Simulation summary

Within DFT-r2SCAN, RbNbO3 (Fd-3m) is found to have a K_0 of 135 GPa.
Co13Th3B2 (P6/mmm, No. 191) was studied in DFT-r2SCAN (remark: the magnetic order is undecided), where its max. atomic moment equals 1.81 μB, its μ_0M_s equals 0.69 T, its modulus of the electron spin polarization P(E_F) equals 68 % and its energy advantage of parallel spin alignment over the best alternative arrangement equals 3.8 meV per magnetic atom.
Within r2SCAN+rVV10, Rh2OS2 (P21/m, No. 11) is found to have a calculated min. direct gap of 0.85 eV.
Within DFT-r2SCAN, ScRhP (P4/nmm) is found to have a total magnetic moment per atom of 0.00 μB/atom.
Nb2SrO5 (P2/m, No. 10) was studied in DFT-r2SCAN, where its cell volume per atom equals 13.2 Å^3/atom.
Al2Au2FeLi (P-3m1, No. 164) was studied in DFT-r2SCAN, where its cell volume per atom equals 15.0 Å^3/atom.
Cs6Te2S (I4/mmm, No. 139) was studied in r2SCAN+rVV10, where its total magnetic moment per atom equals 0.00 μB/atom.
Within DFT-r2SCAN, Hf3Si5 (Cmcm, No. 63) is found to have a calculated density of 8.76 g/cm³, an energy above the convex hull of competing phases of 203 meV/atom, a cohesive energy E_c of 5.74 eV per atom and a density of states at the Fermi energy of 0.49 per eV per atom.
RuNaSiO5 (C2/c, No. 15) was studied in DFT-r2SCAN, where its total magnetic moment per atom equals 0.00 μB/atom.
FeZnNaO3 (Cc, No. 9) was studied in DFT-r2SCAN, where its max. atomic moment equals 3.59 μB, its μ_0M_s equals 0.00 T and its energy advantage of parallel spin alignment over the best alternative arrangement equals -145 meV per magnetic atom.
Within DFT-r2SCAN, the (01-12) face of Mo4W3Nb2 (P-3m1, No. 164) is found to have a work function Φ of 3.86 eV.
Within r2SCAN+U, NiLu2O5 (P-1, No. 2) is found to have a cell volume per atom of 12.1 Å^3/atom.
Ti4ON4 (Cmcm) was studied in DFT-r2SCAN, where its ΔE_f equals -2.03 eV per atom.
Zn2Fe2Ba2As3P (P4mm, No. 99) was studied in DFT-r2SCAN, where its max. atomic moment equals 2.77 μB, its μ_0M_s equals 0.00 T, its modulus of the electron spin polarization P(E_F) equals 0.00 % and its energy advantage of parallel spin alignment over the best alternative arrangement equals -360 meV per magnetic atom.
Within DFT-r2SCAN, Ag2Hf2O5 (C2/m) (no spin) is found to have a ΔE_f of -2.52 eV per atom.
RuWHf (Cmcm, No. 63) was studied in DFT-r2SCAN, where its total magnetic moment per atom equals 0.00 μB/atom.